Calculated properties

| formula | space group | method | remark | average electron effective mass [mₑ] |
|---|---|---|---|---|
| Al3InAsSb3 | Cm | GGA-PBEsol | - | 0.08 |
| AuScBa2O4 | P4/mmm | DFT-LDA | - | 1.20 |
| TiGa3AlO8 | Cm | GGA-PBEsol | doubtful | 1.22 |
| Al4Si4AsP3 | Cm | GGA-PBEsol | doubtful | 0.32 |
| AgNaS | Cmme | TASK | - | 0.41 |
| RbPS2 | Cc | MS2 | doubtful | 1.81 |
| AlIn3Sb3As | Pmm2 | HSE | - | 0.04 |
| Cs3RbSe2 | P-4m2 | GGA-PBEsol | - | 0.32 |
| OsRbF6 | R-3m | HSE | doubtful | 6.02 |
| Ga4TeSeS2 | Cm | SCAN+rVV10 | doubtful | 0.19 |
| Na2AsPS4 | P1 | TASK | doubtful | 0.81 |
| Sr3BAsO3 | P63/mmc | r²SCAN | - | 0.28 |
| LiTiRhPb | F-43m | MS2 | doubtful | 7.07 |
| AlMgBa2BO6 | R3m | r²SCAN | - | 0.49 |
| ZnMgCsBO3Br2 | R3 | r²SCAN | - | 0.45 |
| Sn3ZrS6Se2 | R-3m | GGA-PBEsol | - | 0.44 |
| Zn5Cd2MgSe8 | P3m1 | AK13 | - | 0.22 |
| CuNCO | Cmcm | r²SCAN+D3(BJ) | - | 0.56 |
| In2MgSeSTe2 | P1 | mBJ | - | 0.27 |
| Al4InP4As | R3m | AM05 | - | 0.33 |
| Pb3ZnO4 | Pmm2 | rVV10 | - | 0.80 |
| MoSeTe | R3m | r²SCAN+rVV10 | - | 0.60 |
| Ca2CdSeO6 | R-3 | r²SCAN+D3(BJ)-ATM | - | 0.48 |
| AlAuZr | F-43m | rMGGAC | - | 0.34 |